DFT results

gaseous CFCl2Br, name: bromodichlorofluoromethane by CCSD(T)//ωB97X-D3(BJ) => IE_v 11.15 eV
gaseous PdCpF, name: (cyclopentadienyl)fluoropalladium by ωB97M-V//ωB97X-D3(BJ) (remark: not checked against measurements; a ground state's spin is unsure) => IE_v 8.28 eV, adiabatic ionisation energy 7.91 eV, vertical first electron affinity 1.74 eV, adiabatic electron affinity E_ea 2.15 eV
gaseous TiF(OH)2, name: fluorodihydroxotitanium by r²SCAN-D4//ωB97X-D3(BJ) (remark: not checked against measurements) => IE_v 7.99 eV, adiabatic ionisation energy 7.69 eV, vertical first electron affinity 0.09 eV, adiabatic electron affinity E_ea 0.35 eV, vertical photodetachment energy of the anion 0.86 eV
gaseous SeH(NEtMe), name: (ethylmethylamido)hydridoselenium by ωB97M-V//ωB97X-D3(BJ) (remark: not checked against measurements) => IE_v 8.87 eV, adiabatic electron affinity (optimised anion fragmented but still loosely held together) 0.49 eV, VDE (fragmented anion, loosely held together) 2.49 eV
gaseous HfHF, name: fluorohydridohafnium by r²SCAN-D4//ωB97X-D3(BJ) (remark: not checked against measurements) => IE_v 7.41 eV, adiabatic ionisation energy 7.11 eV, vertical first electron affinity 0.70 eV, adiabatic electron affinity E_ea 0.71 eV, vertical photodetachment energy of the anion 0.83 eV
gaseous Co(allyl)(CO), name: (allyl)(carbonyl)cobalt by ωB97M-V//ωB97X-D3(BJ) (remark: not checked against measurements; spin-contaminated) => IE_v 6.99 eV, adiabatic ionisation energy 6.77 eV
gaseous TeCl(NCO), name: chloro(isocyanato)tellurium by r²SCAN-D4//ωB97X-D3(BJ) (remark: not checked against measurements) => IE_v 8.53 eV, adiabatic ionisation energy 8.47 eV, vertical first electron affinity 0.98 eV, adiabatic electron affinity E_ea 2.76 eV, vertical photodetachment energy of the anion 3.61 eV
gaseous Pd(PF3), name: (trifluorophosphine)palladium by PBE0-D3(BJ)//ωB97X-D3(BJ) (remark: not checked against measurements) => IE_v 8.77 eV, adiabatic ionisation energy 8.43 eV, vertical first electron affinity 0.61 eV, adiabatic electron affinity E_ea 0.72 eV, vertical photodetachment energy of the anion 0.80 eV
gaseous Fe(CO)3, name: tricarbonyliron by PBE0-D3(BJ)//ωB97X-D3(BJ) (remark: not checked against measurements) => IE_v 7.50 eV
gaseous BMeCl2, name: dichloro(methyl)borane by CCSD(T)//ωB97X-D3(BJ) => IE_v 11.62 eV, adiabatic ionisation energy 10.98 eV
gaseous Mo(NtBu)(NMe2), name: (tert-butylimido)(dimethylamido)molybdenum by ωB97M-V//ωB97X-D3(BJ) (remark: not checked against measurements) => IE_v 6.96 eV, vertical first electron affinity 0.77 eV, adiabatic electron affinity E_ea 0.88 eV, vertical photodetachment energy of the anion 0.88 eV
gaseous BBrI, name: bromoiodoboron by PBE0-D3(BJ)//ωB97X-D3(BJ) (remark: not checked against measurements) => IE_v 8.18 eV, vertical first electron affinity 0.82 eV, adiabatic electron affinity E_ea 1.60 eV, vertical photodetachment energy of the anion 2.47 eV